Calculated properties

## monoclinic Ti5Co2 [No. 15], at 5 GPa
HSE06 results
remark: doubtful: the cell's symmetry or starting geometry may have kept it from a lower structure
density of states within about 0.4 eV of the Fermi level: 0.465 states/eV per atom

## monoclinic NaCrHfTe4 [No. 8], spins alternating (001) planes
HSE06 results
net magnetic moment: 0.00 μB per atom